Simulation summary

crystal; space group; case; theory; remark; wind effective valence times resistivity, K, with the current parallel to the atomic jump (negative sign for a wind force along the electron flow) [μΩ cm]
Al3Sc; Pm-3m; jump of one host Sc atom into a neighboring Sc vacancy, 4.09 Å jump with fractional vector 1, 0, 0; LAK + a wind-force scattering model; "the same calculation in r2SCAN missed its lab check; may depend on the cell's size; another atom leaves its site on the way; its sign is often wrong in transition metals"; -272
iridium (Ir); Fm-3m, #225; migration of a substitutional Mg impurity atom into a neighboring V_Ir, hop length 2.72 Å, hop vector (0, 0.5, 0.5) in units of the lattice vectors a, b, c; LAK + a wind-force scattering model; "the same calculation in r2SCAN missed its lab check; its sign is often wrong in transition metals"; 27
Pd2Al3; P-3m1, #164; single Al self-diffusion hop by the vacancy mechanism, diffusion step of 2.86 Å between crystallographically equivalent Al sites, Wyckoff position 2d, displacement 0.33, 0.67, -0.29 in lattice coordinates; PBEsol + a wind-force scattering model; "the same calculation in r2SCAN missed its lab check; its sign is often wrong in transition metals"; -121
titanium disilicide (TiSi2); Cmcm, #63; single Si self-diffusion hop by the vacancy mechanism, 3.13 Å hop, Δr = (0.5, -0.19, 0) in fractional coordinates, Si 4c site (NN Si, 2.38 Å) → Si 4c site (NN Si, 2.51 Å); PBEsol + a wind-force scattering model; "the same calculation in r2SCAN missed its lab check; the scattering model may not suit this case; its sign is often wrong in transition metals"; -102
yttrium monosilicide (YSi); Cmcm, #63; single Y self-diffusion hop by the vacancy mechanism, hop length 3.54 Å, hop vector (0, 0.28, -0.5) in units of the lattice vectors a, b, c; LAK + a wind-force scattering model; "the same calculation in r2SCAN missed its lab check; its sign is often wrong in transition metals"; -100
calcium monosilicide (CaSi); Cmcm, #63; single Ca self-diffusion hop by the vacancy mechanism, hop length 3.83 Å, hop vector (-0.5, -0.22, -0.5) in units of the lattice vectors a, b, c; RPBE + a wind-force scattering model; "the same calculation in r2SCAN missed its lab check; the calculated sign isn't robust"; 8
zirconium trialuminide (Al3Zr); I4/mmm, #139; single Zr self-diffusion hop by the vacancy mechanism, 4.09 Å hop along (0, 0, -0.24) in fractional coordinates, D0_23 phase; PBEsol + a wind-force scattering model; "the same calculation in r2SCAN missed its lab check; may depend on the cell's size; the crystal distorts easily, so it may depend on the cell; another atom leaves its site on the way; its sign is often wrong in transition metals"; -313
gold (Au); Fm-3m, #225; migration of a substitutional Al impurity atom into a neighboring V_Au, hop length 2.92 Å, hop vector (0, 0.5, 0.5) in units of the lattice vectors a, b, c; r2SCAN + a wind-force scattering model; this method missed its lab check; -131
ZrSi2; Cmcm; jump of one host Si atom into a neighboring Si vacancy, 3.48 Å jump with fractional vector -0.5, 0.2, 0, from the 4c Si site whose nearest neighbor is Si at 2.39 Å to the 4c Si site whose nearest neighbor is Si at 2.60 Å; RPBE + a wind-force scattering model; "the same calculation in r2SCAN missed its lab check; the scattering model may not suit this case; the calculated sign isn't robust; its sign is often wrong in transition metals"; -18
Mo3Si; Pm-3n; jump of one host Mo atom into a neighboring Mo vacancy, 2.99 Å jump with fractional vector 0.5, 0.25, -0.25; RPBE + a wind-force scattering model; "the same calculation in r2SCAN missed its lab check; its sign is often wrong in transition metals"; -81
aluminum (Al); Fm-3m, #225; migration of a substitutional Mo impurity atom into a neighboring V_Al, hop length 2.83 Å, hop vector (0, 0.5, 0.5) in units of the lattice vectors a, b, c; RPBE + a wind-force scattering model; the same calculation in r2SCAN missed its lab check; -1550
Rh; Fm-3m; jump of one solute Ir atom into a neighboring Rh vacancy, 2.69 Å jump with fractional vector 0, 0.5, 0.5; PBEsol + a wind-force scattering model; "the same calculation in r2SCAN missed its lab check; the calculated sign isn't robust; its sign is often wrong in transition metals"; 9
Mo; Im-3m; jump of one solute Ga atom into a neighboring Mo vacancy, 2.73 Å jump with fractional vector 0.5, 0.5, 0.5; r2SCAN + a wind-force scattering model; "this method missed its lab check; its sign is often wrong in transition metals"; 40
HfAl; Cmcm; jump of one host Al atom into a neighboring Al vacancy, 4.27 Å jump with fractional vector 0, 0, 1; r2SCAN + a wind-force scattering model; "this method missed its lab check; another atom leaves its site on the way; its sign is often wrong in transition metals"; -78
ruthenium (Ru); P6_3/mmc, #194; migration of a substitutional Hf impurity atom into a neighboring V_Ru, hop length 2.64 Å, hop vector (0.33, 0.67, 0.5) in units of the lattice vectors a, b, c; PBEsol + a wind-force scattering model; "the same calculation in r2SCAN missed its lab check; its sign is often wrong in transition metals"; 78
HfSi; Pnma; jump of one host Hf atom into a neighboring Hf vacancy, 3.33 Å jump with fractional vector -0.35, 0.5, 0.25; RPBE + a wind-force scattering model; "the same calculation in r2SCAN missed its lab check; its sign is often wrong in transition metals"; -91